DFT results

With harmonic transition-state theory on r2SCAN+rVV10//rev-vdW-DF2, we obtain for the reaction Ir(cyclo[CCHCHCHCH])* → Ir* + cyclo[CCHCHCHCH]* on Ir(100) (remark: the same calculation in rev-vdW-DF2 missed its lab check on barriers; an adsorbate's ring lies on the surface, and has nearly left its metal) a log10 of the forward rate constant in s⁻¹ (200 °C) of 6.4, a log10 of the forward rate constant in s⁻¹ (300 °C) of 7.6 and a log10 of the forward rate constant in s⁻¹ (400 °C) of 8.4.
With harmonic transition-state theory on r2SCAN+rVV10//rev-vdW-DF2, we obtain for HCHO* dissociation to HCO* + H* on O/Ru(0001) with 11.8 O atoms/nm² (1.02 nm² cell) (remark: the same calculation in rev-vdW-DF2 missed its lab check on clean surfaces' barriers; the barrier may be too high, as the path starts above the reactants' lowest state) a log10 of the forward rate constant in s⁻¹ (200 °C) of 8.1, a log10 of the forward rate constant in s⁻¹ (300 °C) of 9.1, a log10 of the forward rate constant in s⁻¹ (400 °C) of 9.8 and a log10 of the backward rate constant in s⁻¹ (300 °C, per site at unit coverages) of 7.0.
Calculations on the reaction Rh(C2H4)2(Cp)* → Rh(C2H4)2* + (Cp)* on Rh(111) precovered with 1.3 (Cp) per nm² (1.57 nm² cell) with harmonic transition-state theory on optB88-vdW//rev-vdW-DF2 (remark: the same calculation in rev-vdW-DF2 missed its lab check on clean surfaces' barriers; the path may rise further; only an estimate, as no saddle converged; may be too fast, as any rise to the separated fragments isn't counted) yield a log10 of the forward rate constant in s⁻¹ (200 °C) of 8.9, a log10 of the forward rate constant in s⁻¹ (300 °C) of 9.6 and a log10 of the forward rate constant in s⁻¹ (400 °C) of 10.2.
With harmonic transition-state theory on r2SCAN+rVV10//rev-vdW-DF2, we obtain for the reaction Si3H8* → SiH3SiH2* + SiH3* on Ni/Si-terminated NiSi(111) precovered with 6.9 Cl per nm² (1.16 nm² cell) (remark: the same calculation in rev-vdW-DF2 missed its lab check on clean surfaces' barriers; an adsorbed state may be short-lived) a log10 of the forward rate constant in s⁻¹ (200 °C) of -9.9, a log10 of the forward rate constant in s⁻¹ (300 °C) of -6.2 and a log10 of the forward rate constant in s⁻¹ (400 °C) of -3.6.
With harmonic transition-state theory on r2SCAN+rVV10//rev-vdW-DF2, we obtain for the elementary step (CH₃)₂NNH₂* → N(CH₃)₂* + NH₂* over Mo(110) in the presence of 10.7 preadsorbed CO species per nm² (1.12 nm² cell) (remark: the same calculation in rev-vdW-DF2 missed its lab check on clean surfaces' barriers; may be too fast, as any rise to the separated fragments isn't counted) a log10 of the forward rate constant in s⁻¹ (200 °C) of 3.6, a log10 of the forward rate constant in s⁻¹ (300 °C) of 5.4 and a log10 of the forward rate constant in s⁻¹ (400 °C) of 6.6.
With harmonic transition-state theory on rev-vdW-DF2, we obtain for the reaction Si2Cl6* → 2 SiCl3* on Si-terminated tetragonal MoSi2(112) precovered with 4.8 Br per nm² (1.24 nm² cell) (remark: this method missed its lab check on clean surfaces' barriers; the surface itself rearranges; the layer rearranges into a higher form than its reference, and a lower one may exist; the barrier may be too low, as DFT didn't follow the whole path; DFT didn't follow the whole path; may be too fast, as any rise to the separated fragments isn't counted) a log10 of the forward rate constant in s⁻¹ (200 °C) of -11.2, a log10 of the forward rate constant in s⁻¹ (300 °C) of -7.1, a log10 of the forward rate constant in s⁻¹ (400 °C) of -4.2 and a log10 of the reaction probability per collision from the gas (300 °C, if the layer doesn't block it) of -21.1.
With harmonic transition-state theory on rev-vdW-DF2, we obtain for the CH₃CCHCCH₃* → CH₃CCHCCH₂* + H* step on the (101) face of Al/Cu-terminated θ-CuAl₂ (remark: this method missed its lab check on barriers; the surface itself rearranges) a log10 of the forward rate constant in s⁻¹ (200 °C) of 3.8, a log10 of the forward rate constant in s⁻¹ (300 °C) of 5.4 and a log10 of the forward rate constant in s⁻¹ (400 °C) of 6.5.
With harmonic transition-state theory on optB88-vdW//rev-vdW-DF2, we obtain for Co(CH₂CHCH₂)(CO)₃_ad → Co(CO)₃_ad + CH₂CHCH₂_ad on Co-precovered CoSi₂(111) (Si-term., 6.1 Co_ad/nm²) (1.49 nm² cell) (remark: the same calculation in rev-vdW-DF2 missed its lab check on clean surfaces' barriers; a bond is so stretched that an adsorbate may be little more than its pieces; the barrier may be far too high, as the path may not begin at the reactant's lowest pose; a lower path, on which other bonds change too, may exist; only an estimate, as no saddle converged; may be too fast, as any rise to the separated fragments isn't counted) a log10 of the forward rate constant in s⁻¹ (200 °C) of 1.0, a log10 of the forward rate constant in s⁻¹ (300 °C) of 2.9 and a log10 of the forward rate constant in s⁻¹ (400 °C) of 4.2.